First-principles data

[HSE06] ZnMgNa2As2 [P-4m2, tetragonal]: calculated Eg (direct) = 1.352 eV